Simulation summary

We ran r2SCAN on O substituting for N in Ti4GaN2 (Cmcm) (12.5% O) and found that its unit-cell parameter a is 3.128 angstrom, its lattice parameter b is 10.33 angstrom, its cell length c is 10.71 angstrom, its mean distance between the dopant and its 6 nearest neighbours is 2.147 angstrom and its atomic volume change ΔΩ/Ω<sub>0</sub> is 0.059 %.

When neutral O in an interstitial position in orthorhombic Au-Ag compound Au<sub>5</sub>Ag (Amm2, orthorhombic) (calculated in a cell of 36 atoms) is calculated with HSE06, the DOS near E<sub>F</sub> (about ±0.4 eV) is 0.250 states/eV per atom.

When Ti substituting for Ta (site 1 of 4) in hexagonal Ta<sub>2</sub>CN (P-6m2, hexagonal) (12.5% Ti substitution) is calculated with PBEsol+DMFT, the largest screened d-shell local moment in the paramagnetic phase is 0.294 Bohr magnetons and the largest instantaneous d-shell magnetic moment is 1.472 Bohr magnetons.

When Ca substituting for Rb in cubic Rb<sub>2</sub>LiInF<sub>6</sub> (rubidium lithium indium fluoride) (Fm-3m, cubic) (substituted fraction x = 1/8) is calculated with r²SCAN+D3(BJ), the substitution energy is 0.1 eV.

We ran PBEsol on a neutral Rh antisite on the Ni site in tetragonal RhPtNi<sub>2</sub>Ge<sub>2</sub> (rhodium platinum nickel germanide) (P4mm, tetragonal) (calculated in a cell of 24 atoms) and found that its DOS near E<sub>F</sub> (about ±0.4 eV) is 0.544 states/eV per atom.

When In3AlN3P (P3m1) is calculated with PBEsol, the DOS near E<sub>F</sub> (about ±0.4 eV) is 0.101 states/eV per atom.

We ran HSE06 on the (1 0 0) surface plane of monoclinic KBiO<sub>2</sub> (potassium bismuth oxide) (C2/c, monoclinic) (film thickness 15.9 Å) and found that its mean nearest-neighbour distance is 2.214 angstrom, its slab thickness d between the centres of the outermost atoms is 14.97 angstrom and its shortest interatomic distance is 2.050 angstrom.

When Sb substituting for Si in Fe2GeSi (P4/mmm) (1 in 8) is calculated with TM (remark: doubtful: the average over energy may be far from the value at the Fermi level itself, and can even change the other way), the DOS near E<sub>F</sub> (about ±0.4 eV) is 0.650 states/eV per atom.

When the tetragonal Ba-Zn-In compound BaZnIn<sub>3</sub> (1 0 0) surface (I4mm, tetragonal) (film thickness 7.1 Å) is calculated with r2SCAN, the computed band gap is 0.0 eV.

We ran PBEsol on cubic calcium nitride fluoride (Fd-3m, cubic) and found that its G<sub>H</sub> is 47.81 GPa, its E<sub>VRH</sub> is 118.3 GPa, its second-order elastic constant C<sub>11</sub> is 124.3 GPa, its second-order elastic constant C<sub>12</sub> is 50.35 GPa and its second-order elastic constant C<sub>44</sub> is 56.77 GPa.

When S substituting for P (4-fold site) in orthorhombic Ca<sub>2</sub>Pt<sub>7</sub>GaP<sub>3</sub> (calcium platinum gallium phosphide) (F222, orthorhombic) (substituted fraction x = 1/12) is calculated with r2SCAN, the unit-cell parameter a is 5.661 angstrom, the lattice parameter b is 5.664 angstrom, the cell length c is 27.22 angstrom, the mean distance between the dopant and its 4 nearest neighbours is 2.383 angstrom and the atomic volume change ΔΩ/Ω<sub>0</sub> is 0.192 %.

We ran PBEsol on Mn substituting for Cr in tetragonal LaCr<sub>2</sub>Si<sub>2</sub>C (P4/mmm, tetragonal) (substituted fraction x = 1/8) (remark: doubtful) and found that its unit-cell parameter a is 3.963 angstrom, its cell length c is 5.381 angstrom, its mean distance between the dopant and its 2 nearest neighbours is 1.980 angstrom and its atomic volume change ΔΩ/Ω<sub>0</sub> is -0.230 %.

When a two-dimensional crystal of Bi<sub>2</sub>SbGaTe<sub>6</sub> is calculated with r²SCAN+SOC, the computed energy gap between occupied and unoccupied states is 0.308 eV.

When Rh substituting for Nb (8-fold site) in hexagonal pentaniobium trisilicide (P6<sub>3</sub>/mcm, hexagonal) (substituted fraction x = 1/20) is calculated with HSE06, the substitution energy is 0.4 eV.

When Zr4PtSi (P4/mcc) is calculated with PET-MAD-S 1.6 (machine-learned potential) (remark: without LO-TO splitting), the maximum zone-center phonon frequency (no LO-TO splitting) is 304 1/cm.

We ran PET-OMat-S (machine-learned potential) on Cd substituting for Li in tetragonal Li<sub>2</sub>CuAsS<sub>4</sub> (I-42m, tetragonal) (substituted fraction x = 1/8) and found that its substitution energy is 1.4 eV.

When monoclinic CsKNa<sub>2</sub>TeSe (Pm, monoclinic) is calculated with HSE06, the average volume per atom is 35 Å3/atom.

When monoclinic Sc<sub>4</sub>Cu<sub>4</sub>PO<sub>7</sub> (Cm, monoclinic) (short dopant–dopant distance) is calculated with r²SCAN+rVV10 (remark: doubtful: it includes the strain energy of another functional's geometry), the pair interaction energy (negative = attractive) is -2.568 eV.

We ran rVV10 on a sheet of RhTeBr (P21/m) (4 layers) and found that its CBM depth below vacuum is 5.7 eV.

When monoclinic Pd<sub>3</sub>AgTe (palladium silver telluride) (P2<sub>1</sub>/m, monoclinic) is calculated with PET-OMat-S (machine-learned potential), the average volume per atom is 18 Å3/atom.

When CdBiO3 (R3) is calculated with TM, the average volume per atom is 14 Å3/atom.

When the tetragonal Ag-Al compound Ag<sub>5</sub>Al<sub>4</sub> (1 0 0) surface (I4/mmm, tetragonal) (film thickness 8.7 Å) is calculated with r2SCAN, the DOS near E<sub>F</sub> (about ±0.2 eV) is 0.300 states/eV per atom.

We ran HSE06 on NaH3Co2Mo2O10 (C2/m) and found that its computed widest gap in the density of states around E<sub>F</sub> is 4.015 eV, its computed energy gap between occupied and unoccupied states is 4.015 eV and its highest spin moment of any atom is 2.710 Bohr magnetons.

When the tetragonal Ba-Mg-Ga-Sn compound BaMgGaSn<sub>2</sub> (1 0 0) surface (I-4m2, tetragonal) (film thickness 9.4 Å) is calculated with MS0, the DOS near E<sub>F</sub> (about ±0.2 eV) is 0.430 states/eV per atom.

When the (11-20) surface plane of trigonal K<sub>2</sub>PbSnAs<sub>2</sub> (potassium lead tin arsenide) (P3m1, trigonal) (film thickness 10.5 Å) is calculated with rev-vdW-DF2 (remark: doubtful: it includes the strain energy of another functional's geometry), the specific surface energy is 0.5 J/m^2.

When the Fe<sub>2</sub>NiGa inverse Heusler alloy (1 1 0) surface (film thickness 4.0 Å) is calculated with HSE06 (remark: doubtful), the DOS near E<sub>F</sub> (about ±0.2 eV) is 0.308 states/eV per atom and the spin polarization near the Fermi level is 24.36 %.

When the (0 1 0) surface plane of monoclinic Pb<sub>3</sub>SnS<sub>4</sub> (lead tin sulfide) (P2<sub>1</sub>/m, monoclinic) (film thickness 10.3 Å) is calculated with r²SCAN+rVV10, the specific surface energy is 0.5 J/m^2.

When Ga substituting for As in tetragonal ZrPt<sub>5</sub>As (zirconium platinum arsenide) (P4/mmm, tetragonal) (substituted fraction x = 1/4) is calculated with r2SCAN, the DOS near E<sub>F</sub> (about ±0.4 eV) is 0.338 states/eV per atom.

We ran PBEsol on tetragonal Ca-Au-Cd compound CaAu<sub>4</sub>Cd<sub>2</sub> (I4/mmm, tetragonal) and found that its computed band gap is 0.0 eV.

When Ni substituting for Ga in tetragonal Ga<sub>2</sub>Se<sub>2</sub>Te (I4<sub>1</sub>md, tetragonal) (substituted fraction x = 1/16) is calculated with r2SCAN, the unit-cell parameter a is 7.332 angstrom, the cell length c is 10.77 angstrom, the mean distance between the dopant and its 4 nearest neighbours is 2.417 angstrom and the atomic volume change ΔΩ/Ω<sub>0</sub> is -0.770 %.

We ran PET-OMAD-S+D3(BJ) (machine-learned potential) on a two-dimensional crystal of monoclinic In<sub>2</sub>Ga<sub>4</sub>Te<sub>5</sub>Se (Cm, monoclinic) (thickness 1 layer) and found that its E<sub>form</sub> is -0.2 eV per atom.

We ran r2SCAN on a neutral Al antisite on the Ca site in hexagonal Ca-Pt-Al compound CaPt<sub>4</sub>Al<sub>6</sub> (P-6m2, hexagonal) (calculated in a cell of 66 atoms) and found that its DOS near E<sub>F</sub> (about ±0.4 eV) is 0.342 states/eV per atom.